We ran PET-MAD-S 1.6 (machine-learned potential) on the (11-20) surface of Mg2HgZnTe4 in P3m1 (6.7 Å film) and found that its surface energy is 0.3 J/m^2.

When a (101)-oriented surface of BaMgAsH in P4/nmm (11.9 Å thick film) is calculated with BEEF-vdW, the surface energy is 0.7 J/m^2.

We ran PBEsol+D3 on a (101)-oriented surface of CuAl5 in P4/mmm (13.6 Å thick film) (remark: doubtful: it includes the strain energy of another functional's geometry) and found that its surface energy is 1.4 J/m^2.

When a (100)-oriented surface of K2NiCl4 in I4/mmm (11.8 Å thick film) is calculated with r2SCAN+rVV10 (remark: doubtful: it includes the strain energy of another functional's geometry), the surface energy is 0.3 J/m^2.

When a (010)-oriented surface of TaAu5 in Amm2 (8.4 Å thick film) is calculated with r²SCAN (remark: doubtful: the cells may differ in a second way, such as a distortion that only some of them made, so their differences needn't come from the stated change), the surface energy is 1.1 J/m^2.

When a (110)-oriented surface of Rb4Hg2O in C2/m (4.1 Å thick film) is calculated with LDA (remark: doubtful: it includes the strain energy of another functional's geometry), the surface energy is 0.3 J/m^2.

When a (10-10)-oriented surface of Zr8NO2 in P-3m1 (5.8 Å thick film) is calculated with HSE06 (remark: doubtful: it includes the strain energy of another functional's geometry), the surface energy is 1.6 J/m^2.

We ran r²SCAN on the (100) surface of ScGa in Cmcm (11.9 Å film) and found that its surface energy is 1.7 J/m^2.

When a (010)-oriented surface of Sc2NiAs in Amm2 (9.1 Å thick film) is calculated with HSE06 (remark: doubtful: it includes the strain energy of another functional's geometry), the surface energy is 1.7 J/m^2.

When the (110) surface of Sc3CP in Cmcm (13.3 Å film) is calculated with HSE06 (remark: doubtful: it includes the strain energy of another functional's geometry), the surface energy is 1.7 J/m^2.

When a (100)-oriented surface of Pd3AuIn in Cmcm (6.9 Å thick film) is calculated with HSE06 (remark: doubtful: it includes the strain energy of another functional's geometry), the surface energy is 1.1 J/m^2.

When a (10-10)-oriented surface of hcp Ba (15.0 Å thick film) is calculated with LDA, the surface energy is 0.4 J/m^2.

When a (100)-oriented surface of LaPdZnGa2 in I-4m2 (8.7 Å thick film) is calculated with HSE06 (remark: doubtful: it includes the strain energy of another functional's geometry), the surface energy is 1.2 J/m^2.

We ran HSE06 on a (001)-oriented surface of Sr2NbN3 in C2/c (18.7 Å thick film) and found that its surface energy is 0.9 J/m^2.

When a (0001)-oriented surface of Au2Ni3Sn2 in R-3m (13.5 Å thick film) is calculated with HSE06 (remark: doubtful: it includes the strain energy of another functional's geometry), the surface energy is 1.1 J/m^2.

When a (110)-oriented surface of CdSn3Te4 in P4/mmm (9.3 Å thick film) is calculated with HSE06 (remark: doubtful: it includes the strain energy of another functional's geometry), the surface energy is 0.2 J/m^2.

When the (110) surface of CdSn3Se4 in P4/mmm (5.9 Å film) is calculated with PBEsol, the surface energy is 0.2 J/m^2.

We ran PET-OMat-S (machine-learned potential) on a (100)-oriented surface of SrNi2Si in Pmmn (7.9 Å thick film) and found that its surface energy is 1.2 J/m^2.

When the (001) surface of LaSbO4 in C2/c (10.2 Å film) is calculated with PBEsol+D3(BJ) (remark: doubtful: it includes the strain energy of another functional's geometry), the surface energy is 1.4 J/m^2.

We ran vdW-DF3-opt2 on a (010)-oriented surface of Au4CuGa in Cmmm (16.3 Å thick film) (remark: doubtful: it includes the strain energy of another functional's geometry) and found that its surface energy is 1.0 J/m^2.

We ran r2SCAN+D3(BJ) on a (100)-oriented surface of Nb2In5 in P4/mbm (5.0 Å thick film) and found that its surface energy is 1.4 J/m^2.

When a (110)-oriented surface of Ca3RhSn3 in C2/m (8.4 Å thick film) is calculated with vdW-DF3-opt1 (remark: doubtful: it includes the strain energy of another functional's geometry), the surface energy is 0.9 J/m^2.

When a (100)-oriented surface of YFe4As2 in P42/mnm (10.7 Å thick film) is calculated with MACE-MPA-0 (machine-learned potential), the surface energy is 1.4 J/m^2.

We ran HSE06 on a (110)-oriented surface of GaTaO4 in Pnc2 (8.5 Å thick film) and found that its surface energy is 1.3 J/m^2.